Calculated properties

Task: estimate the an optimally tuned hybrid (PBE-based) result for H4N2Na4 [#8].
Answer: calculated energy difference ΔE_g between the smallest direct and fundamental band gaps using the optimally tuned (OT) hybrid 0.00 eV, tuned short-range Hartree–Fock exchange fraction 31.5 % and second central moment of the Wannier function used in the tuning procedure 1.49 Å²

Task: estimate the r2SCAN+U result for F6Fe2Rb [#74].
Answer: heat of formation -2.73 eV atom⁻¹

Task: estimate the r²SCAN result for Ca5PdSn2 [#69].
Answer: calculated VBM–CBM gap 0.00 eV

Q: What does r2SCAN+rVV10 give for Mn5Rh7Sb2 [#166]?
A: The calculated density is 10.02 g/cm³, the E_coh is 5.08 eV atom⁻¹ and the Fermi-level density of states is 0.24 per eV per atom.

Task: estimate the r²SCAN result for AlFe6H2In [#225].
Answer: largest local moment 2.45 μB, spontaneous magnetization 1.62 T, magnitude of the spin polarization at the Fermi level 10 % and ferromagnetic stabilization energy relative to the lowest competing magnetic order 146.7 meV per magnetic atom

Task: estimate the r2SCAN+U result for Ni8O9 [#162].
Answer: heat of formation -1.10 eV atom⁻¹

Q: What does GGA-PBE give for AuCs2I [#166]?
A: The mean atomic volume is 56.0 Å^3/atom.

Task: estimate the r²SCAN result for CaCuBi [P63/mmc].
Answer: magnetic moment per atom 0.00 μB per atom

Task: estimate the GGA-PBE result for Ca3Ni4Si4Ti3 [#164].
Answer: magnetic moment per atom 0.00 μB per atom

Task: estimate the r²SCAN result for BiF6Rb3 [#146].
Answer: mean atomic volume 22.0 Å^3/atom

Task: estimate the r2SCAN+rVV10 fit to orders, Monte Carlo result for As3Ca2Mn2Sb [#44] (transition: Néel).
Answer: T_N from exchange constants fitted to spin-configuration energies 313 K

Q: What does GGA-PBE give for Cl4Pb [#92]?
A: The heat of formation is -0.69 eV atom⁻¹.